Calculated properties

According to PBEsol, a nanosheet of Mo₃WS₄Te₄ (remark: doubtful: it includes the strain energy of another functional's geometry) has a heat of formation of -0.49 eV per atom.

At the HSE06@PBE level, WMo₃S₈ [Imm2, no. 44] shows a calculated widest gap in the density of states around EF of 1.297 eV and a calculated E_LUMO − E_HOMO of 1.297 eV.

At the PBEsol level, HfZr2Ti2N5 [R-3m] shows a density of states within about 0.4 eV of the Fermi energy of 0.353 states/eV per atom.

At the r2SCAN level, a neutral Zn vacancy in chalcopyrite ZnGeP2 [I-42d] (32-atom cell, from the pure elements) (remark: doubtful) shows an E_f of 3.38 eV.

At the LDA level, TiMo₃C₂N₂(112̄0) [P3̄m1, no. 164] (7.1 Å film) shows a work function of 4.19 eV.

At the PBE level, the (110) surface of SmCd [Pm-3m] (5.5 Å film) shows a calculated band gap of 0.00 eV.

According to PBEsol, Bi replacing Se (site 1 of 2) in Zn₃S₂Se [P3m1, no. 156] (1 in 8) (remark: doubtful: it includes the strain energy of another functional's geometry) has an energy of substitution of 2.90 eV.

According to PBEsol, the (110) surface of Li2PdIn [F-43m] (6.7 Å film) has a calculated band gap of 0.00 eV.